{"compound": "double perovskite Ba2ScSbO6", "system": "germanium substituting for antimony (GeSb), 1-in-4 replacement", "method": "r2SCAN meta-GGA", "ΔE_sub [eV]": 1.97}
{"compound": "orthorhombic Ti2Cu3Al3", "space_group": "Pmmm", "system": "mercury substituting for aluminum (HgAl) (site 2 of 3), 1-in-12 replacement", "method": "r2SCAN meta-GGA", "density of electronic states g(E) within roughly 0.4 eV on either side of the Fermi level [states/eV per atom]": 0.727}
{"compound": "tetragonal MnFeCo2Ni4", "space_group": "P4mm", "system": "zinc substituting for nickel (ZnNi) (next to 4 Co, 4 Fe and 4 Ni), 1-in-16 replacement", "method": "r2SCAN+rVV10", "density of electronic states g(E) within roughly 0.4 eV on either side of the Fermi level [states/eV per atom]": 0.696, "DOS spin polarization near EF [%]": -51.72, "net magnetic moment of the simulation cell (spin only) [μ_B]": 49.11, "highest spin moment of any atom [μ_B]": 3.558}
{"compound": "trigonal SnB2O3F2", "space_group": "P31m", "system": "lithium substituting for tin (LiSn), 1-in-8 replacement", "method": "r2SCAN+rVV10", "ΔE_sub [eV]": 0.04}
{"compound": "Ca2BiSbO6", "space_group": "R-3", "system": "W substituting for Sb, 1 in 4", "method": "HSE06 hybrid DFT", "remark": "doubtful: it includes the strain energy of another functional's geometry", "ΔE_sub [eV]": -1.48}
{"compound": "triclinic Pd5S2", "space_group": "P-1", "method": "DFT-LDA", "density of electronic states g(E) within roughly 0.4 eV on either side of the Fermi level [states/eV per atom]": 0.618}
{"compound": "orthorhombic Y3Ni2Si2", "space_group": "Immm", "system": "(010) slab, 4.1 Å slab", "method": "optPBE-vdW", "remark": "doubtful: it includes the strain energy of another functional's geometry", "surface energy σ [J m-2]": 1.50}
{"compound": "trigonal NbW4Mo", "space_group": "P3m1", "system": "(11-20) slab, 6.7 Å slab", "method": "HSE06 hybrid DFT", "vacuum work function [eV]": 4.83}
{"compound": "Cd2SnSiAs4", "space_group": "I-4", "system": "(100) surface, 6.0 Å film", "method": "DFT (PBEsol)", "surface energy σ [J m-2]": 0.57}
{"compound": "cubic Ir4Cu3O12", "space_group": "Im-3", "system": "tin substituting for copper (SnCu), 1-in-6 replacement", "method": "r2SCAN meta-GGA", "remark": "doubtful", "ΔE_sub [eV]": -1.64}
{"compound": "orthorhombic Mg4La2NiAu", "space_group": "Amm2", "system": "neutral magnesium vacancy defect (VMg) (next to 1 Au, 5 La, 4 Mg and 2 Ni), 32-atom simulation cell, with respect to the elemental phases", "method": "PET-OMAD-S (machine-learned potential)", "E_f [eV]": 1.00}
{"compound": "tetragonal TiNbPdZn", "space_group": "P4mm", "system": "(110) slab, 5.9 Å slab", "method": "r2SCAN+D3(BJ)", "density of electronic states g(E) within roughly 0.2 eV on either side of the Fermi level [states/eV per atom]": 0.858}